Calculated properties

Crystal & System & Method & Remark & Result \\
\hline
reaction SiH3CH3* → CH3* + SiH3* on Si-terminated IrSi(011) (axes b < a < c) precovered with 2.5 CH2CHCH2 per nm² & A = 1.57 nm² & optB88-vdW//rev-vdW-DF2 & the same calculation in rev-vdW-DF2 missed its lab check on clean surfaces' barriers; the layer rearranges into a higher form than its reference, and a lower one may exist & activation barrier for the back reaction starting from separately adsorbed products 3.33 eV \\
Ta(NMe2)5 adsorbed on hydroxylated wurtzite ZnO(0001), with 5.6 bridging OH per nm² & coverage 0.92 per nm², intact & RPBE-D3//r2SCAN+rVV10 & not checked against measurements; the slab has an unscreened polarization field; a bond of the surface opens & E_ads (negative for stable adsorption) -2.26 eV \\